Compound, Symmetry, Theory, Result
TiAsTe, "Immm, orthorhombic", r²SCAN, ħω_p (r²SCAN) 1.57 eV; 300 K resistivity of 8-nm-wide square nanowires calculated with the r²SCAN functional 87.8 uOhm cm; ρ_ph(77 K) from Ziman's formula with r2SCAN 6.59 uOhm cm; temperature coefficient of the phonon-limited resistivity at room temperature in r2SCAN 0.38 % per K; Drude relaxation time at room temperature (r2SCAN) 38.7 fs; r2SCAN electrical resistivity anisotropy ratio (max/min) 2.37
Li3Pd2Pt, "P-62m, hexagonal", r²SCAN, ħω_p (r²SCAN) 6.61 eV; 300 K resistivity of 8-nm-wide square nanowires calculated with the r²SCAN functional 8.1 uOhm cm; ρ_ph(77 K) from Ziman's formula with r2SCAN 0.66 uOhm cm; temperature coefficient of the phonon-limited resistivity at room temperature in r2SCAN 0.366 % per K; Drude relaxation time at room temperature (r2SCAN) 27.5 fs; electrical resistivity anisotropy ratio (max/min) 3.73
LaNiRhAs2, P4/nmm, r²SCAN, ħω_p (r²SCAN) 4.14 eV; 300 K resistivity of 8-nm-wide square nanowires calculated with the r²SCAN functional 51.9 uOhm cm; ρ_ph(77 K) from Ziman's formula with r2SCAN 10.21 uOhm cm; temperature coefficient of the phonon-limited resistivity at room temperature in r2SCAN 0.346 % per K; Drude relaxation time at room temperature (r2SCAN) 5.8 fs; electrical resistivity anisotropy ratio (max/min) 2.52
Li4RuH5, "I4/m, tetragonal", r²SCAN, ħω_p (r²SCAN) 3.56 eV; 300 K resistivity of 8-nm-wide square nanowires calculated with the r²SCAN functional 11.3 uOhm cm; ρ_ph(77 K) from Ziman's formula with r2SCAN 1.23 uOhm cm; temperature coefficient of the phonon-limited resistivity at room temperature in r2SCAN 0.511 % per K; Drude relaxation time at room temperature (r2SCAN) 25.1 fs; electrical resistivity anisotropy ratio (max/min) 7.03
MgIr4Al3, "Cmmm, orthorhombic", r²SCAN, ħω_p (r²SCAN) 5.94 eV; 300 K resistivity of 8-nm-wide square nanowires calculated with the r²SCAN functional 13.3 uOhm cm; ρ_ph(77 K) from Ziman's formula with r2SCAN 0.23 uOhm cm; temperature coefficient of the phonon-limited resistivity at room temperature in r2SCAN 0.39 % per K; Drude relaxation time at room temperature (r2SCAN) 84.1 fs; r2SCAN electrical resistivity anisotropy ratio (max/min) 1.08
Ti4RhAg, "P4/mmm, tetragonal", r²SCAN, ħω_p (r²SCAN) 3.39 eV; 300 K resistivity of 8-nm-wide square nanowires calculated with the r²SCAN functional 36.9 uOhm cm; ρ_ph(77 K) from Ziman's formula with r2SCAN 3.33 uOhm cm; temperature coefficient of the phonon-limited resistivity at room temperature in r2SCAN 0.37 % per K; Drude relaxation time at room temperature (r2SCAN) 17.6 fs; r2SCAN electrical resistivity anisotropy ratio (max/min) 1.92
CrB-type ScSi, "Cmcm, orthorhombic", r²SCAN, ħω_p (r²SCAN) 4.01 eV; 300 K resistivity of 8-nm-wide square nanowires calculated with the r²SCAN functional 13.7 uOhm cm; ρ_ph(77 K) from Ziman's formula with r2SCAN 1.44 uOhm cm; temperature coefficient of the phonon-limited resistivity at room temperature in r2SCAN 0.41 % per K; Drude relaxation time at room temperature (r2SCAN) 17.0 fs; r2SCAN electrical resistivity anisotropy ratio (max/min) 5.43
PaZn3, "P63/mmc, hexagonal", r²SCAN, ħω_p (r²SCAN) 3.37 eV; 300 K resistivity of 8-nm-wide square nanowires calculated with the r²SCAN functional 66.8 uOhm cm; ρ_ph(77 K) from Ziman's formula with r2SCAN 11.69 uOhm cm; temperature coefficient of the phonon-limited resistivity at room temperature in r2SCAN 0.34 % per K; Drude relaxation time at room temperature (r2SCAN) 7.9 fs; electrical resistivity anisotropy ratio (max/min) 1.14
Hf2Al3, "Fdd2, orthorhombic", r²SCAN, ħω_p (r²SCAN) 3.44 eV; 300 K resistivity of 8-nm-wide square nanowires calculated with the r²SCAN functional 36.2 uOhm cm; ρ_ph(77 K) from Ziman's formula with r2SCAN 5.15 uOhm cm; temperature coefficient of the phonon-limited resistivity at room temperature 0.37 % per K; Drude relaxation time at room temperature (r2SCAN) 12.9 fs; r2SCAN electrical resistivity anisotropy ratio (max/min) 2.17
YPd, "Cmcm, orthorhombic", r²SCAN, ħω_p (r²SCAN) 4.77 eV; 300 K resistivity of 8-nm-wide square nanowires calculated with the r²SCAN functional 19.1 uOhm cm; ρ_ph(77 K) from Ziman's formula with r2SCAN 3.05 uOhm cm; temperature coefficient of the phonon-limited resistivity at room temperature in r2SCAN 0.35 % per K; Drude relaxation time at room temperature (r2SCAN) 13.9 fs; electrical resistivity anisotropy ratio (max/min) 2.49
Ti2Si, "I4/mcm, tetragonal", r²SCAN, ħω_p (r²SCAN) 3.14 eV; 300 K resistivity of 8-nm-wide square nanowires calculated with the r²SCAN functional 27.4 uOhm cm; ρ_ph(77 K) from Ziman's formula with r2SCAN 2.42 uOhm cm; temperature coefficient of the phonon-limited resistivity at room temperature in r2SCAN 0.40 % per K; Drude relaxation time at room temperature (r2SCAN) 18.8 fs; r2SCAN electrical resistivity anisotropy ratio (max/min) 1.94
Ba2N, "R-3m, rhombohedral", r²SCAN, ħω_p (r²SCAN) 2.13 eV; 300 K resistivity of 8-nm-wide square nanowires calculated with the r²SCAN functional 74.1 uOhm cm; ρ_ph(77 K) from Ziman's formula with r2SCAN 11.07 uOhm cm; temperature coefficient of the phonon-limited resistivity at room temperature in r2SCAN 0.37 % per K; Drude relaxation time at room temperature (r2SCAN) 15.1 fs; electrical resistivity anisotropy ratio (max/min) 21.82
Li2CuP, "P63/mmc, hexagonal", r²SCAN, ħω_p (r²SCAN) 2.56 eV; 300 K resistivity of 8-nm-wide square nanowires calculated with the r²SCAN functional 55.1 uOhm cm; ρ_ph(77 K) from Ziman's formula with r2SCAN 2.76 uOhm cm; temperature coefficient of the phonon-limited resistivity at room temperature in r2SCAN 0.41 % per K; Drude relaxation time at room temperature (r2SCAN) 25.6 fs; r2SCAN electrical resistivity anisotropy ratio (max/min) 3.27
LuAu2, "I4/mmm, tetragonal", r²SCAN, ħω_p (r²SCAN) 5.24 eV; 300 K resistivity of 8-nm-wide square nanowires calculated with the r²SCAN functional 22.0 uOhm cm; ρ_ph(77 K) from Ziman's formula with r2SCAN 1.76 uOhm cm; temperature coefficient of the phonon-limited resistivity at room temperature in r2SCAN 0.34 % per K; Drude relaxation time at room temperature (r2SCAN) 21.5 fs; electrical resistivity anisotropy ratio (max/min) 1.25
CeCo2B2C, "I4/mmm, tetragonal", r²SCAN, ħω_p (r²SCAN) 2.53 eV; 300 K resistivity of 8-nm-wide square nanowires calculated with the r²SCAN functional 63.5 uOhm cm; ρ_ph(77 K) from Ziman's formula with r2SCAN 4.63 uOhm cm; temperature coefficient of the phonon-limited resistivity at room temperature in r2SCAN 0.40 % per K; Drude relaxation time at room temperature (r2SCAN) 22.3 fs; r2SCAN electrical resistivity anisotropy ratio (max/min) 1.08
NbPS, Immm, r²SCAN, ħω_p (r²SCAN) 2.75 eV; 300 K resistivity of 8-nm-wide square nanowires calculated with the r²SCAN functional 93.6 uOhm cm; ρ_ph(77 K) from Ziman's formula with r2SCAN 13.43 uOhm cm; temperature coefficient of the phonon-limited resistivity at room temperature 0.38 % per K; Drude relaxation time at room temperature (r2SCAN) 6.6 fs; r2SCAN electrical resistivity anisotropy ratio (max/min) 2.14